Simulation summary

Calculations on MgBe3P2N6 (space group P1, #1) with DFT-r2SCAN yield a hole mass (harmonic mean over directions) of 2.275 m_e, a shear modulus (Hill average) of 150.9 GPa, a Young's modulus (Hill average) of 365.6 GPa, a highest zone-centre vibration of the computed cell of 1063 cm⁻¹, an energy of mixing from Mg2PN3 and Be2PN3 in the Cmc21 structure of 38.03 meV/atom and a Poisson's ratio (Hill average) of 0.211. Calculations on Ba3BrCl5 (space group Amm2, #38) with DFT-PBEsol (remark: doubtful) yield a hole mass (harmonic mean over directions) of 1.165 m_e. With HLE16, we obtain for BaBeAsH (space group P3m1) a hole mass (harmonic mean over directions) of 1.091 m_e. Calculations on ordered Sn0.75Ge0.25S2 (space group P1, #1) with DFT-r2SCAN yield a hole mass (harmonic mean over directions) of 0.867 m_e, a highest zone-centre vibration of the computed cell of 402.3 cm⁻¹ and an energy of mixing from SnS2 and GeS2 in the Pna21 structure of -1.009 meV/atom. Calculations on Y2BiSbO8 (space group Cmmm) with DFT (LDA) yield a hole mass (harmonic mean over directions) of 1.886 m_e. Calculations on Sr2ZnO3 (space group Imm2, #44) with PBEsol+U (remark: doubtful) yield a hole mass (harmonic mean over directions) of 4.109 m_e. Calculations on calcium metaniobate (CaNb2O6) (space group C2/m, #12) with BEEF-vdW (remark: doubtful) yield a hole mass (harmonic mean over directions) of 1.692 m_e. Calculations on ordered LiCaP0.5As0.5 (space group P-6m2, #187) with DFT (LDA) yield a hole mass (harmonic mean over directions) of 0.220 m_e, a shear modulus (Hill average) of 44.93 GPa, a Young's modulus (Hill average) of 105.9 GPa, an elastic constant C11 of 129.9 GPa and an elastic constant C12 of 28.84 GPa. With DFT-r2SCAN, we obtain for MgYNS (space group P4/mmm, #123) a hole mass (harmonic mean over directions) of 0.382 m_e. Calculations on Mg2BiSbO6 (space group R-3) with DFT-PBEsol (remark: doubtful) yield a hole mass (harmonic mean over directions) of 1.229 m_e. With mBJ, we obtain for GaAlNAs (space group Cc, #9) (remark: doubtful) a hole mass (harmonic mean over directions) of 1.528 m_e. Calculations on Mg4SO3 (space group Amm2, #38) with DFT-r2SCAN (remark: doubtful) yield a hole mass (harmonic mean over directions) of 0.784 m_e. With optB86b-vdW, we obtain for BaB2SiS6 (space group P1, #1) (remark: doubtful) a hole mass (harmonic mean over directions) of 2.753 m_e. Calculations on Ga3TeSe2 (space group Cm, #8) with r²SCAN+D3(BJ) yield a hole mass (harmonic mean over directions) of 0.315 m_e. Calculations on AlInNb2O8 (space group Cm) with DFT-r2SCAN yield a hole mass (harmonic mean over directions) of 2.741 m_e, a shear modulus (Hill average) of 57.38 GPa, a Young's modulus (Hill average) of 155.4 GPa, a highest zone-centre vibration of the computed cell of 939.8 cm⁻¹, an energy of mixing from AlNbO4 and InNbO4 in the C2/m structure of 50.94 meV/atom and a Poisson's ratio (Hill average) of 0.354. With DFT-r2SCAN, we obtain for scandium orthoarsenate (ScAsO4) (space group P2/c, #13) a hole mass (harmonic mean over directions) of 2.838 m_e. Calculations on NaCuHgSiS4 (space group I-4) with DFT-PBEsol yield a hole mass (harmonic mean over directions) of 1.499 m_e. With mBJ, we obtain for YSc2AlN4 (space group Pmmm, #47) a hole mass (harmonic mean over directions) of 0.433 m_e. Calculations on ordered KBeP0.5As0.5 (space group P-6m2, #187) with DFT-r2SCAN yield a hole mass (harmonic mean over directions) of 0.367 m_e. With SCAN, we obtain for CdInAlTe4 (space group I-4) a hole mass (harmonic mean over directions) of 0.280 m_e. Calculations on Sr3S2Se (space group P-3m1) with DFT (LDA) yield a hole mass (harmonic mean over directions) of 0.470 m_e. With BLYP+D3(BJ), we obtain for CdIn2TeSSe2 (space group P1, #1) a hole mass (harmonic mean over directions) of 0.204 m_e. Calculations on ordered Ca0.5Sr0.5Se0.5Te0.5 (space group R3m, #160) with DFT-r2SCAN yield a hole mass (harmonic mean over directions) of 0.423 m_e. With DFT-r2SCAN, we obtain for CdY2O4 (space group Cmcm, #63) (remark: doubtful) a hole mass (harmonic mean over directions) of 1.012 m_e. With MVS, we obtain for strontium metavanadate (SrV2O6) (space group C2/m, #12) (remark: doubtful) a hole mass (harmonic mean over directions) of 7.296 m_e. Calculations on ordered BeSe0.5S0.5 (space group Imma, #74) with SCAN+rVV10 yield a hole mass (harmonic mean over directions) of 0.659 m_e and an energy of mixing from BeSe and BeS in the P4/nmm structure of 1.411 meV/atom. Calculations on BaSr2HfSn2O9 (space group P3m1, #156) with mTASK (remark: doubtful) yield a hole mass (harmonic mean over directions) of 1.184 m_e. With DFT-r2SCAN, we obtain for ordered Mg0.5Cd0.5Se0.75Te0.25 (space group Cm, #8) (remark: doubtful) a hole mass (harmonic mean over directions) of 0.412 m_e. With DFT-r2SCAN, we obtain for MgZrSe2 (space group P6_3/mmc, #194) (remark: doubtful) a hole mass (harmonic mean over directions) of 0.384 m_e. With DFT-PBEsol, we obtain for BeCdSe2 (space group I-42d, #122) a hole mass (harmonic mean over directions) of 0.353 m_e, a shear modulus (Hill average) of 29.01 GPa, a Young's modulus (Hill average) of 75.63 GPa, an elastic constant C11 of 95.41 GPa, an elastic constant C12 of 52.84 GPa and an elastic constant C13 of 51.02 GPa. Calculations on Ba4BiSbO8 (space group Cmmm, #65) with BEEF-vdW yield a hole mass (harmonic mean over directions) of 1.222 m_e. With BLYP+D3, we obtain for POCl (space group P4/nmm, #129) (remark: doubtful) a hole mass (harmonic mean over directions) of 0.901 m_e.